[PW6B95-D3(BJ)//ωB97X-D3(BJ)] the reactant complex of the gas-phase ligand exchange InH2(CH3) + AlH3 → InH3 + AlH2(CH3), singlet (remark: not checked against measurements): enthalpy relative to the separated reactants at 298 K = -123.5 kJ mol⁻¹
[r2SCAN-D4//ωB97X-D3(BJ)] product complex for the gas-phase protonolysis reaction Rh(CH2CHCH2)3 + PH3 → Rh(CH2CHCH2)2(PH2) + CH3CHCH2, 2S+1 = 1 (remark: not checked against measurements): enthalpy relative to the separated reactants at 298 K = -48.0 kJ mol⁻¹
[r2SCAN-D4//ωB97X-D3(BJ)] the reactant complex of the gas-phase protolysis AlH(CH3)2 + PH3 → AlH(CH3)(PH2) + CH4, singlet (remark: not checked against measurements): enthalpy relative to the separated reactants at 298 K = -51.0 kJ mol⁻¹
[PW6B95-D3(BJ)//ωB97X-D3(BJ)] the reactant complex of the gas-phase ligand exchange WH2Cp2 + AlI3 → WHCp2I + AlHI2, singlet (remark: not checked against measurements): enthalpy relative to the separated reactants at 298 K = -153.4 kJ mol⁻¹
[r2SCAN-D4//ωB97X-D3(BJ)] product complex of the gas-phase protolysis YCp3 + HI → YCp2I + CpH, 2S+1 = 1 (remark: not checked against measurements): enthalpy relative to the separated reactants at 298 K = -107.0 kJ mol⁻¹
[ωB97M-V//ωB97X-D3(BJ)] product complex for the gas-phase protonolysis reaction NbF5 + HBr → NbBrF4 + HF, 2S+1 = 1 (remark: not checked against measurements): enthalpy relative to the separated reactants at 298 K = 3.8 kJ mol⁻¹
[PBE0-D3(BJ)//ωB97X-D3(BJ)] intermediate of the gas-phase ligand exchange Co(Me-amd)2 + SiH2Cl2 → Co(Me-amd)Cl + SiH2ClN(C(CH3)(NCH3))(CH3), quartet, with both the old and the new bonds; Me-amd: N,N'-dimethylacetamidinate (remark: not checked against measurements): enthalpy relative to the separated reactants at 298 K = -50.8 kJ mol⁻¹
[PBE0-D3(BJ)//ωB97X-D3(BJ)] the reactant complex of the gas-phase oxidative addition MoHCp(CO)2 + HCl → MoH2CpCl(CO)2, singlet (remark: not checked against measurements): enthalpy relative to the separated reactants at 298 K = -58.4 kJ mol⁻¹
[ωB97M-V//ωB97X-D3(BJ)] reactant-side complex along the gas-phase abstraction path from RuH2(PF3)4 + NH2 to RuH(PF3)4 + NH3, calculated as a doublet (remark: not checked against measurements): enthalpy relative to the separated reactants at 298 K = -12.8 kJ mol⁻¹
[PBE0-D3(BJ)//ωB97X-D3(BJ)] reactant complex of the gas-phase ligand exchange Rh(EtCp)(chd) + Al(CH3)3 → Rh(CH3)(chd) + Al(EtCp)(CH3)2, singlet; chd: 1,3-cyclohexadiene (remark: not checked against measurements): enthalpy relative to the separated reactants at 298 K = -26.0 kJ mol⁻¹
[ωB97M-V//ωB97X-D3(BJ)] initial complex of ZrF4 with SiH(CH3)3 on the gas-phase ligand-exchange pathway to ZrHF3 + SiF(CH3)3, 2S+1 = 1 (remark: not checked against measurements): enthalpy relative to the separated reactants at 298 K = -29.9 kJ mol⁻¹
[ωB97M-V//ωB97X-D3(BJ)] post-reaction complex of the ligand exchange MoO2(CH3)Cl + Al(CH3)3 → MoO2(CH3)2 + Al(CH3)2Cl in the gas phase, 2S+1 = 1 (remark: not checked against measurements): enthalpy relative to the separated reactants at 298 K = -157.9 kJ mol⁻¹
[PBE0-D3(BJ)//ωB97X-D3(BJ)] reactant complex of the gas-phase abstraction Cu(dmap)2 + OH → Cu(CH3N(CH3)CH2C(CH3)O)(dmap) + H2O, singlet; dmap: 1-dimethylamino-2-propoxide (remark: not checked against measurements): enthalpy relative to the separated reactants at 298 K = -93.7 kJ mol⁻¹
[PBE0-D3(BJ)//ωB97X-D3(BJ)] pre-reaction complex of the gas-phase oxidative addition Rh(acac)(CO) + HF → RhH(acac)F(CO), singlet; acac: acetylacetonate (remark: not checked against measurements): enthalpy relative to the separated reactants at 298 K = -56.5 kJ mol⁻¹
[PW6B95-D3(BJ)//ωB97X-D3(BJ)] prereaction complex for the insertion SiCl(CH3)3(g) + SiHCl(g) → CH3SiHClSiCl(CH3)CH3(g), 2S+1 = 1 (remark: not checked against measurements): enthalpy relative to the separated reactants at 298 K = -39.1 kJ mol⁻¹
[r2SCAN-D4//ωB97X-D3(BJ)] initial complex of RhCl(CO)2 with BBr3 on the gas-phase ligand-exchange pathway to RhBr(CO)2 + BBr2Cl, 2S+1 = 1 (remark: not checked against measurements): enthalpy relative to the separated reactants at 298 K = -77.4 kJ mol⁻¹